Computed values

## one additional C atom incorporated in an amorphous Ta$_{50}$C$_{25}$N$_{25}$ matrix, mean over cells, without zero-point energy
PBEsol on rescaled r2SCAN geometries results
remark: not checked against measurements; a most stable site has a host atom moved to another place, and a lower one may have been missed; a learned potential made the glass
solution energy per solute atom at the energetically preferred site, with respect to diamond: -0.36 eV

## one additional O atom incorporated in an amorphous Ti$_{42}$C$_{17}$N$_{41}$ matrix, in one cell, at the most stable site, with nearby atoms Ti 1.87, Ti 1.99, Ti 2.01, Ti 2.25 Å away, without zero-point energy
PBEsol on rescaled r2SCAN geometries results
remark: not checked against measurements; a learned potential made the glass
solution energy per atom at the energetically most favourable site, relative to spin-triplet O$_{2}$(g): -3.55 eV

## one additional C atom incorporated in an amorphous W$_{4}$N matrix, in one cell, at the most stable site, with nearby atoms W 2.09, W 2.17, W 2.18, W 2.28, W 2.33, W 2.37, W 2.43 Å away, without zero-point energy
PBEsol on rescaled r2SCAN geometries results
remark: not checked against measurements; a cell of the glass isn't fully settled; a learned potential made the glass
solution energy per solute atom at the energetically preferred site, with respect to diamond: -0.87 eV

## one additional S atom incorporated in an amorphous Ti$_{35}$Al$_{15}$N$_{50}$ matrix, in one cell, at the most stable site, with nearby atoms Al 2.33, Ti 2.46, Ti 2.50, Ti 2.55, Ti 2.57, Ti 2.69 Å away, without zero-point energy
PBEsol on rescaled r2SCAN geometries results
remark: not checked against measurements; a most stable site has a host atom moved to another place, and a lower one may have been missed; a learned potential made the glass
solution energy per atom at the energetically most favourable site, relative to spin-triplet S$_{2}$(g): -2.34 eV

## one additional Ar atom incorporated in an amorphous TaN matrix, in one cell, at the most stable site, with nearby atoms N 2.69, N 2.74, N 2.74, N 2.75, N 2.78, N 2.80, Ta 2.93, Ta 2.94, Ta 2.98, N 3.09, Ta 3.09, Ta 3.10, Ta 3.13, Ta 3.35, Ta 3.36, Ta 3.42 Å away, without zero-point energy
r²SCAN results
remark: not checked against measurements; a most stable site has a host atom moved to another place, and a lower one may have been missed; a learned potential made the glass
insertion energy at the most favourable site per atom, with respect to Ar gas: 3.85 eV

## one additional O atom incorporated in an amorphous W$_{50}$Si$_{20}$N$_{30}$ matrix, in one cell, at the most stable site, with nearby atoms W 1.94, W 1.96, W 2.01 Å away, without zero-point energy
r²SCAN results
remark: not checked against measurements; a learned potential made the glass
solution energy per atom at the energetically most favourable site, relative to spin-triplet O$_{2}$(g): -2.94 eV

## one additional Ar atom incorporated in an amorphous Ti$_{35}$Si$_{22}$N$_{43}$ matrix, in one cell, at the most stable site, with nearby atoms N 2.68, N 2.69, Ti 2.69, N 2.74, Ti 2.97, N 3.01, Ti 3.01, Ti 3.03, N 3.04, N 3.05, Ti 3.05, Ti 3.44 Å away, without zero-point energy
PBEsol on rescaled r2SCAN geometries results
remark: not checked against measurements; a most stable site has a host atom moved to another place, and a lower one may have been missed; a learned potential made the glass
insertion energy at the most favourable site per atom, with respect to Ar gas: 2.07 eV

## one additional Cl atom incorporated in an amorphous Mo$_{2}$C matrix, in one cell, at the most stable site, with nearby atoms Mo 2.34, Mo 2.41, Mo 2.44, Mo 2.54, Mo 2.70, Mo 2.95, Mo 2.99 Å away, without zero-point energy
PBEsol on rescaled r2SCAN geometries results
remark: not checked against measurements; the glass itself settled at a site, which makes this unsure; a most stable site has a host atom moved to another place, and a lower one may have been missed; a learned potential made the glass
solution energy per atom at the most stable site relative to Cl$_{2}$ gas: 0.88 eV